Computed values

According to r2SCAN, a Ga atom (bonded to 5 O at 1.86 to 2.17 Å) in amorphous In-Ga oxide (In:Ga = 1:1) (defect-free, quenched sample 8) (remark: such values missed their lab check; a learned potential made the glass) has a quadrupole coupling C_Q of ⁷¹Ga of -15.0 MHz and a field-gradient asymmetry η of 0.53.